Computed values

Task: estimate the r2SCAN+rVV10 result for tolbachite (Cl2Cu).
Answer: K0 23 GPa

Task: estimate the r²SCAN result for Hf2N3Sc2 (No. 12).
Answer: K0 190 GPa